Computed values

| crystal | case | method | remark | change in adsorption energy from the clean surface (positive if weaker) [eV] |
|---|---|---|---|---|
| CH3OH* on cod-precovered Ru(0001) (1.3 cod/nm²) | 1.59 nm² cell, cod: 1,5-cyclooctadiene | optB88-vdW//rev-vdW-DF2 | the same calculation in rev-vdW-DF2 missed its lab check on clean surfaces; the clean surface's cell may differ in width | 0.13 |
| atomic H adsorbed on Rh(211) precovered with 1.7 hfac per nm² | 1.78 nm² cell, hfac: hexafluoroacetylacetonate | RPBE//rev-vdW-DF2 | the same calculation in rev-vdW-DF2 missed its lab check on clean surfaces; the layer has a lower arrangement that the search missed; the search may have missed a lower arrangement of the layer; the clean surface's cell may differ in width | 0.01 |
| Mo((CH3)3CN)2(N(CH3)2)2 adsorbed on Mo(321) precovered with 1.8 (CH3)3CN per nm² | 1.67 nm² cell | optB88-vdW//rev-vdW-DF2 | the same calculation in rev-vdW-DF2 missed its lab check on clean surfaces; it may split as it lands; an adsorbed state may be short-lived | 0.74 |
| HI(ad) on an Ir(111) slab preloaded with 3.1 acac ligands per nm² | 1.61 nm² cell, acac: acetylacetonate | r2SCAN+rVV10//rev-vdW-DF2 | the same calculation in rev-vdW-DF2 missed its lab check on clean surfaces; an adsorbed state may be short-lived; the layer has a lower arrangement that the search missed; the search may have missed a lower arrangement of the layer; the clean surface was searched harder than the layer; the clean surface's cell may differ in width; it binds differently on the clean surface | 0.57 |